r2SCAN meta-GGA gives orthorhombic CSi in Pbca, #61 a magnetic moment of 0.00 μB per atom. r2SCAN+rVV10 predicts that tetragonal Ge₂MgSe₄Sn in P-4m2, #115 has a magnetic moment of 0.00 μB per atom. r2SCAN meta-GGA predicts that tetragonal B₁₅H₂Nd₂Sr in I4/mmm, #139 (remark: 4f moments left out) has a magnetic moment of 0.00 μB per atom. HSE06 hybrid DFT gives hexagonal Si₂Te₃ in P6₁22, #178 a magnetic moment of 0.00 μB per atom. r2SCAN meta-GGA gives orthorhombic La₂O₉Se₃ in Pnma, #62 a magnetic moment of 0.00 μB per atom. r2SCAN meta-GGA predicts that rhombohedral LiScTe₄Tl₂Zn in R3m, #160 has a magnetic moment of 0.00 μB per atom. r2SCAN meta-GGA gives tetragonal Cu₂LaP₂ in I4/mmm, #139 a magnetic moment of 0.00 μB per atom. r2SCAN meta-GGA gives scheelite-type O₄PbW in I4₁/a, #88 a magnetic moment of 0.00 μB per atom. r2SCAN+rVV10 predicts that SnGeO3 in R-3 has a magnetic moment of 0.00 μB per atom. r2SCAN meta-GGA gives orthorhombic B₆Mo₅ in Cmmm, #65 a magnetic moment of 0.00 μB per atom. r2SCAN+U gives monoclinic O₅W₂ in C2/c, #15 a magnetic moment of 0.00 μB per atom. r2SCAN+rVV10 predicts that orthorhombic AlAs₂Sb in Pnma, #62 has a magnetic moment of 0.00 μB per atom.